r2SCAN+rVV10 gives IrKH₂Cl₈ (P1̄, No. 2) a mean spins with what they induce (Ir) of 2 μB.

r2SCAN+U gives V₃GaZn₂O₈ (R3̄, No. 148) a mean spins with what they induce (V) of 2 μB.